First-principles data

Crystal  Case  Theory  Remark  Gallium 2p core-electron binding energy minus its value at the same site in the defect-free lattice [eV]  ΔE<sub>B</sub>(Ga 2p) relative to the perfect-crystal Ga site average [eV]
monoclinic Ga<sub>2</sub>O<sub>3</sub>  missing oxygen atom adjacent to a carbon-for-oxygen substitution, charge -2, on the O site with 3 Ga at 1.84 to 1.94 Å and the O site with 4 Ga at 1.87 to 2.07 Å, atom: Ga with 4 O at 1.92 to 2.28 Å and 1 C at 1.93 Å, 1.9 Å from the defect  HSE06 ΔSCF on r²SCAN geometries  such values missed their lab check, which had only other elements  -1.41  -1.45